1. Cu(hfac)(vtms) adsorbed on Cu(111), hfac: hexafluoroacetylacetonate, vtms: vinyltrimethylsilane, SiC5H12: rev-vdW-DF2 nearest-neighbour distance from adsorbate Cu to surface Cu 2.50 Å, longest intra-adsorbate Cu-C bond length 2.15 Å, longest C–C bond in the adsorbed species 1.55 Å, longest intra-adsorbate C-Si bond length 1.90 Å, longest intra-adsorbate Cu-O bond length 2.22 Å, longest intra-adsorbate O-C bond length 1.27 Å
2. CuCl(ads) on θ-CuAl₂(001) (Al-term., 4.1 CH₃/nm² preadsorbed), in-plane cell area 1.46 nm²: rev-vdW-DF2 (remark: the surface itself rearranges; an adsorbed state may be short-lived; it may split as it lands) nearest-neighbour distance from adsorbate Cu to surface Cu 2.39 Å, nearest-neighbour Cu_ads–Al_surf distance 2.40 Å, nearest-neighbour Cl_ads–Al_surf distance 2.37 Å, Cu–Cl bond length in the adsorbate 2.27 Å